Calculated properties

| formula | symmetry | case | theory | result |
|---|---|---|---|---|
| Nb<sub>2</sub>TaP<sub>3</sub> | C2, no. 5 | - | PBEsol | cell volume per atom 15.5 A^3/atom |
| berlinite (AlPO4) | P3121 | - | LDA | calculated smallest valence-to-conduction band gap at the same k-point 5.809 eV |
| InAuO<sub>2</sub> | P3m1, no. 156 | - | PBE | cell volume per atom 17.8 A^3/atom |
| GaIn<sub>2</sub>P<sub>3</sub> | P3m1, no. 156 | - | PBEsol | electron effective mass m* 0.07 m_e |
| Sn3Si5 | P-43m | +1.2% uniaxial strain along [111] | GFN1-xTB (tight binding) | cell volume per atom 25.7 A^3/atom |
| AlInEuO<sub>4</sub> | C2, no. 5 | - | PBE+U | lattice parameter a 9.377 Å; b 5.526 Å; unit cell dimension c 8.991 Å; β (conventional cell) 95.50 ° |
| Sn<sub>2</sub>Cu<sub>3</sub>Ni<sub>3</sub> | Pm, no. 6 | under 6 GPa | LDA (VWN) | DOS near E<sub>F</sub> (about ±0.2 eV) 0.493 states/eV per atom |
| Cs2SrV4O12 | P4/mmm | - | TPSS | calculated smallest valence-to-conduction band gap at the same k-point 2.617 eV |
| Sn<sub>2</sub>NbS<sub>6</sub> | P-3m1, no. 164 | - | rev-vdW-DF2 | cell volume per atom 21.6 A^3/atom |
| CoPdSi2 | P21 | +2% biaxial strain in the (100) plane | PBEsol | lattice parameter a 4.489 Å; b 4.704 Å; unit cell dimension c 4.696 Å; crystal density 7.422 g/cm3; nearest-neighbor distance averaged over all atoms 2.384 Å; shortest center-to-vertex distance in the Si coordination polyhedron 2.357 Å |
| GaTe | - | 2D sheet | PW91 | calculated energy band gap 1.43 eV |
| Zn<sub>3</sub>SiTe | Pmmm, no. 47 | - | LDA (VWN) | DOS near E<sub>F</sub> (about ±0.2 eV) 0.286 states/eV per atom |